1. wolframite-type InTaO4: the Bethe-Salpeter equation (on r2SCAN's bands) binding energy of the lowest singlet exciton by the Bethe-Salpeter equation 0.733 eV, height of the first bright exciton above the lowest singlet 111 meV, total oscillator strength of the first bright exciton 0.14 per nm³, best-polarised oscillator strength of the first bright exciton 0.4 per nm³, height of the lowest singlet exciton above the lowest triplet 109.1 meV
2. trigonal K2GeF6, gap: G0W0: the Bethe-Salpeter equation (on r2SCAN's bands) binding energy of the lowest singlet exciton by the Bethe-Salpeter equation 2.671 eV, height of the first bright exciton above the lowest singlet 644 meV, separation of the lowest singlet from the first that isn't dark 644 meV, total oscillator strength of the first bright exciton 1.63 per nm³, best-polarised oscillator strength of the first bright exciton 4.9 per nm³, height of the lowest singlet exciton above the lowest triplet 339.9 meV
3. ordered Hf0.75Ti0.25O2 in P2, gap: G0W0: the Bethe-Salpeter equation (on r2SCAN's bands) binding energy of the lowest singlet exciton by the Bethe-Salpeter equation 1.019 eV, height of the first bright exciton above the lowest singlet 305 meV, separation of the lowest singlet from the first that isn't dark 0.000 meV, height of the lowest singlet exciton above the lowest triplet 102.6 meV
4. wolframite-type MgWO4 in P2/c: the Bethe-Salpeter equation (on r2SCAN's bands) binding energy of the lowest singlet exciton by the Bethe-Salpeter equation 1.220 eV, height of the first bright exciton above the lowest singlet 154 meV, total oscillator strength of the first bright exciton 1.18 per nm³, height of the lowest singlet exciton above the lowest triplet 285.5 meV
5. NaIn2AlF6 in Fm-3m: the Bethe-Salpeter equation (on r2SCAN's bands) binding energy of the lowest singlet exciton by the Bethe-Salpeter equation 0.512 eV, height of the first bright exciton above the lowest singlet 84 meV, separation of the lowest singlet from the first that isn't dark 84 meV, total oscillator strength of the first bright exciton 9.88 per nm³, best-polarised oscillator strength of the first bright exciton 9.9 per nm³
6. Cs2InBrF4 in P4/mmm: the Bethe-Salpeter equation (on r2SCAN's bands) binding energy of the lowest singlet exciton by the Bethe-Salpeter equation 0.586 eV, height of the first bright exciton above the lowest singlet 466 meV, height of the lowest singlet exciton above the lowest triplet 2.2 meV
7. SnBrF in Pnma, gap: HSE06: the Bethe-Salpeter equation (on r2SCAN's bands) binding energy of the lowest singlet exciton by the Bethe-Salpeter equation 0.342 eV, height of the first bright exciton above the lowest singlet 0.000 meV, total oscillator strength of the first bright exciton 0.55 per nm³, best-polarised oscillator strength of the first bright exciton 1.7 per nm³
8. ordered K0.5Na0.5H in R-3m: the Bethe-Salpeter equation (on r2SCAN's bands) binding energy of the lowest singlet exciton by the Bethe-Salpeter equation 1.111 eV, height of the first bright exciton above the lowest singlet 0.000 meV, separation of the lowest singlet from the first that isn't dark 0.000 meV, total oscillator strength of the first bright exciton 11.32 per nm³, best-polarised oscillator strength of the first bright exciton 17.0 per nm³, height of the lowest singlet exciton above the lowest triplet 393.2 meV
9. CuNbCl6 in P3: the Bethe-Salpeter equation (on r2SCAN's bands) binding energy of the lowest singlet exciton by the Bethe-Salpeter equation 0.641 eV, height of the first bright exciton above the lowest singlet 0.000 meV, total oscillator strength of the first bright exciton 1.00 per nm³, best-polarised oscillator strength of the first bright exciton 1.5 per nm³, height of the lowest singlet exciton above the lowest triplet 43.8 meV
10. brucite Mg(OH)2: the Bethe-Salpeter equation (on r2SCAN's bands) binding energy of the lowest singlet exciton by the Bethe-Salpeter equation 0.905 eV, height of the first bright exciton above the lowest singlet 0.000 meV, separation of the lowest singlet from the first that isn't dark 0.000 meV, total oscillator strength of the first bright exciton 5.64 per nm³, best-polarised oscillator strength of the first bright exciton 8.5 per nm³, height of the lowest singlet exciton above the lowest triplet 193.4 meV
11. Li4Mg3In4Cl14 in Cmmm: the Bethe-Salpeter equation (on r2SCAN's bands) binding energy of the lowest singlet exciton by the Bethe-Salpeter equation 0.483 eV, height of the first bright exciton above the lowest singlet 0.000 meV, separation of the lowest singlet from the first that isn't dark 0.000 meV, total oscillator strength of the first bright exciton 0.85 per nm³, best-polarised oscillator strength of the first bright exciton 2.6 per nm³, height of the lowest singlet exciton above the lowest triplet 1045.5 meV
12. CsZrBrCl6 in P-1: the Bethe-Salpeter equation (on r2SCAN's bands) binding energy of the lowest singlet exciton by the Bethe-Salpeter equation 1.653 eV, height of the first bright exciton above the lowest singlet 879 meV, total oscillator strength of the first bright exciton 0.11 per nm³, best-polarised oscillator strength of the first bright exciton 0.3 per nm³, height of the lowest singlet exciton above the lowest triplet 675.4 meV
13. SrZnCl4 in I41/a: the Bethe-Salpeter equation (on r2SCAN's bands) binding energy of the lowest singlet exciton by the Bethe-Salpeter equation 0.922 eV, height of the first bright exciton above the lowest singlet 0.000 meV, separation of the lowest singlet from the first that isn't dark 0.000 meV, total oscillator strength of the first bright exciton 3.57 per nm³, best-polarised oscillator strength of the first bright exciton 5.4 per nm³, height of the lowest singlet exciton above the lowest triplet 415.4 meV
14. KH in Fm-3m: the Bethe-Salpeter equation (on r2SCAN's bands) binding energy of the lowest singlet exciton by the Bethe-Salpeter equation 1.063 eV, height of the first bright exciton above the lowest singlet 0.000 meV, total oscillator strength of the first bright exciton 12.11 per nm³, height of the lowest singlet exciton above the lowest triplet 439.2 meV
15. SrCaAs2O7 in C2, gap: G0W0: the Bethe-Salpeter equation (on r2SCAN's bands) binding energy of the lowest singlet exciton by the Bethe-Salpeter equation 1.166 eV, height of the first bright exciton above the lowest singlet 46 meV, separation of the lowest singlet from the first that isn't dark 0.000 meV, total oscillator strength of the first bright exciton 0.11 per nm³, best-polarised oscillator strength of the first bright exciton 0.3 per nm³, height of the lowest singlet exciton above the lowest triplet 357.2 meV
16. Y(NH2)3 in R3c: the Bethe-Salpeter equation (on r2SCAN's bands) binding energy of the lowest singlet exciton by the Bethe-Salpeter equation 0.784 eV, height of the first bright exciton above the lowest singlet 0.000 meV, separation of the lowest singlet from the first that isn't dark 0.000 meV, total oscillator strength of the first bright exciton 2.18 per nm³, best-polarised oscillator strength of the first bright exciton 6.5 per nm³, height of the lowest singlet exciton above the lowest triplet 104.5 meV